| formula | space group | theory | result |
|---|---|---|---|
| Sc2CoPt9 | P4/mmm | r²SCAN | minimum Co–Pt interatomic distance 2.74 Å; first-neighbor distance r(Pt–Pt) 2.74 Å; minimum Sc–Pt interatomic distance 2.79 Å |
| GaCuIrMg$_3$Y$_3$ | P$\bar{6}$ | r²SCAN | modulus of rigidity (G) 31.7 GPa; E 82.5 GPa; Poisson's ratio σ 0.30; density ρ 5.68 g/cm3; bulk modulus B 69.1 GPa; Ranganathan–Ostoja-Starzewski anisotropy index 0.89 |
| TiP$_4$O$_{12}$ | C2/c | r²SCAN | m$_h$* (∥ c) 3.0 m_e; b-axis hole effective mass 18 m_e |
| ScLa$_2$TlO$_6$ | P2$_1$/c | r2SCAN shifted to the HSE06 gap | static refractive index n(0) 2.11; high-frequency dielectric constant 4.46; refractive index at a wavelength of 589 nm 2.16; static electronic birefringence 0.041; double refraction for 589 nm light 0.044; reciprocal dispersive power 30 |
| C$_{24}$H$_{24}$Cl$_2$CuN$_8$O$_{10}$ | P$\bar{1}$ | HSE06 | calculated band gap E$_g$ 3.28 eV |
| PtIrRhNb | Pmmm | r²SCAN | D(E$_F$) 0.64 per eV per atom |
| L12 Mn3Rh | Pm-3m | r²SCAN | modulus of rigidity (G) 78.3 GPa; E 195 GPa; Poisson's ratio σ 0.24; density ρ 7.91 g/cm3; bulk modulus B 127 GPa; Ranganathan–Ostoja-Starzewski anisotropy index 1.1 |
| cobalt(II) aluminate | P3m1 | r2SCAN+U | effective density of states at the valence band edge at 300 K 4.4e+20 cm^-3; separation of the two highest valence bands in the VBM spin channel 0.21 eV; separation of the valence-band edges of the two spin channels 0.42 eV |